{"formula": "Ba2Ga4MgZn3", "sg": "P-4m2", "xc": "DFT (r2SCAN)", "formation energy from the elements [eV atom⁻¹]": -0.36}
{"formula": "C7H7NS5", "sg": "P2_1/c", "xc": "r2SCAN+rVV10", "formation energy from the elements [eV atom⁻¹]": 0.08}
{"formula": "K4O4Ru", "sg": "I4/m", "xc": "DFT (r2SCAN)", "formation energy from the elements [eV atom⁻¹]": -1.42}
{"formula": "NiSbO2Cl", "sg": "P21/m", "xc": "r2SCAN+U+rVV10", "formation energy from the elements [eV atom⁻¹]": -1.24}
{"formula": "Ag3La4Pd", "sg": "Pmm2", "xc": "DFT (r2SCAN)", "formation energy from the elements [eV atom⁻¹]": -0.40}
{"formula": "CuFeIO6", "sg": "Pc", "xc": "DFT (r2SCAN)", "formation energy from the elements [eV atom⁻¹]": -0.74}
{"formula": "Ni7SbP2", "sg": "I4/mmm", "xc": "DFT (r2SCAN)", "formation energy from the elements [eV atom⁻¹]": -0.39}
{"formula": "IrMn4Zr5", "sg": "P4/mmm", "xc": "DFT (r2SCAN)", "formation energy from the elements [eV atom⁻¹]": -0.19}
{"formula": "Hf3Pd4Zn4", "sg": "Immm", "xc": "DFT (r2SCAN)", "formation energy from the elements [eV atom⁻¹]": -0.49}
{"formula": "Sc6PtAs2", "sg": "P-62m", "xc": "DFT (r2SCAN)", "formation energy from the elements [eV atom⁻¹]": -1.06}
{"formula": "Co2IrNiSe8", "sg": "P2/m", "xc": "DFT (r2SCAN)", "formation energy from the elements [eV atom⁻¹]": -0.34}
{"formula": "K4OI2", "sg": "I4/mmm", "xc": "r2SCAN+rVV10", "formation energy from the elements [eV atom⁻¹]": -1.53}
{"formula": "Cl6CrHgK", "sg": "P-31c", "xc": "r2SCAN+U+rVV10", "formation energy from the elements [eV atom⁻¹]": -1.37}
{"formula": "CuNi5Ti4", "sg": "P4/mmm", "xc": "DFT (r2SCAN)", "formation energy from the elements [eV atom⁻¹]": -0.31}
{"formula": "CuP2Y", "sg": "Fmm2", "xc": "DFT (r2SCAN)", "formation energy from the elements [eV atom⁻¹]": -0.99}
{"formula": "Cu2GaY", "sg": "P6_3/mmc", "xc": "DFT (r2SCAN)", "formation energy from the elements [eV atom⁻¹]": -0.40}
{"formula": "ZrTiRu", "sg": "Imma", "xc": "DFT (r2SCAN)", "formation energy from the elements [eV atom⁻¹]": -0.49}
{"formula": "CuGeTe4", "sg": "C2/m", "xc": "r2SCAN+rVV10", "formation energy from the elements [eV atom⁻¹]": 0.03}
{"formula": "K2Ca3Br8", "sg": "C2/m", "xc": "r2SCAN+rVV10", "formation energy from the elements [eV atom⁻¹]": -2.20}
{"formula": "Ga5Rh3Y2", "sg": "Ibam", "xc": "DFT (r2SCAN)", "formation energy from the elements [eV atom⁻¹]": -0.88}
{"formula": "F4H2K2Si", "sg": "C2/m", "xc": "DFT (r2SCAN)", "formation energy from the elements [eV atom⁻¹]": -2.37}
{"formula": "orthorhombic cesium dihydrogen arsenate", "xc": "DFT (r2SCAN)", "formation energy from the elements [eV atom⁻¹]": -1.47}
{"formula": "BaCl8H2Zr", "sg": "P-1", "xc": "r2SCAN+rVV10", "formation energy from the elements [eV atom⁻¹]": -1.83}
{"formula": "LiFe(CO3)(SO4)", "sg": "P21", "xc": "r2SCAN+U", "formation energy from the elements [eV atom⁻¹]": -1.69}